Q: What does SevenNet-0 (machine-learned potential) give for orthorhombic MgHf2O5 (Cmcm)?
A: The shear modulus (Hill average) is 59.15 GPa, the Young's modulus (Hill average) is 155.7 GPa, the Poisson's ratio (Hill average) is 0.316, the longitudinal speed of sound in a polycrystal is 5.565 km/s, the transverse speed of sound in a polycrystal is 2.888 km/s and the elastic Debye temperature is 404.2 K.